First-principles data

Within hybrid DFT (HSE06), Hf2KN3 in No. 164 is found to have a calculated lowest direct bandgap of 3.56 eV.